| formula | space group | system | functional | remark | result |
|---|---|---|---|---|---|
| WNi12Zn3 intermetallic | P4/mmm, #123 | Co-on-Ni substitution (site 4 of 5), 4.17% Co | r2SCAN | - | lattice constant a 3.561 Å; lattice constant c 14.07 Å; mean distance from the doped site to its 12 nearest neighbours 2.512 Å; change in volume per atom 0.007 % |
| In6PAs4Sb | P3m1, #156 | neutral missing As atom (site 2 of 4), 36-atom cell, from the pure elements | LDA | doubtful: it includes the strain energy of another functional's geometry | formation energy 2.6 eV |
| MnFe9Co2 | P4/mmm | Mo substituting for Fe (site 4 of 4), 1 in 18 | PBEsol | - | density of states within about 0.4 eV of the Fermi level 0.896 states/eV per atom; spin polarisation near the Fermi level 8.31 %; net spin moment of the cell 47.47 μB; largest spin moment on one atom 2.563 μB |
| LiSiGeAs3 | Cc, #9 | - | PET-MAD-S 1.6 (machine-learned potential) | - | formation energy -0.2 eV/atom |
| SnZnS2 | Cm | sheet, 3 layers | rVV10 | - | cleavage energy 0.5 J/m2 |
| chromium palladium phosphide CrPdP | P-62m, #189 | - | r2SCAN | - | net magnetic moment 1.1 μB/atom |
| SnPtS3Te | P3m1, #156 | Br-on-S substitution (site 2 of 3), 1 in 12 | SevenNet-l3i5 (machine-learned potential) | doubtful: it includes the strain energy of another functional's geometry | substitution energy 0.1 eV |
| gallium vanadium oxide GaVO4 | C2/m, #12 | - | PBEsol | without LO-TO splitting | highest zone-center phonon frequency 942 cm-1 |